Calculated properties

1. (110)-oriented ordered In₀.₅Ga₀.₅P surface [Pmn2₁, #31], 10.7 Å film: PBE+D3(BJ) (remark: doubtful: it includes the strain energy of another functional's geometry) surface formation energy 1.07 J/m²
2. Ni [R3̄m, #166], under +1.6% of biaxial strain in the (111) plane: PW91 DOS within ~0.4 eV of EF 1.600 states/eV per atom, spin polarisation in the vicinity of the Fermi level -66.50 %, largest atomic spin magnetic moment 0.645 Bohr magnetons; vs observed: unstrained Ni (fcc, Fm-3m): ordered moment = 0.6 μB (for Ni, 0 K, neutron diffraction)
3. LaRhSi₃ [I4mm, #107], Ga(Si) (5-fold site), 1 in 15: PBEsol (remark: doubtful: the average over energy may be far from the value at the Fermi level itself, and can even change the other way) DOS within ~0.4 eV of EF 0.330 states/eV per atom
4. CTeW [Cmc2₁, #36], 2D sheet, 1 layer: PBE+D3(BJ) enthalpy of formation 0.61 eV per atom
5. Al2PSb [P3m1]: PBEsol bulk modulus K 65 GPa
6. SeZn, film with its surfaces parallel to the (110) planes, about 12 Å thick, with Te for the outermost Se: PBEsol ionization energy 5.07 eV
7. (101̄0)-oriented wurtzite AlSb surface, 11.4 Å film: PBE average distance from each atom to its closest neighbor 2.666 Å, distance between the top and bottom atomic planes of the slab 9.472 Å, shortest interatomic distance d_min 2.605 Å
8. MgO₆Sn₅ [Pmm2, #25], 2D sheet, 1 layer: MACE-MPA-0+D3(BJ) (machine-learned potential) enthalpy of formation -1.50 eV per atom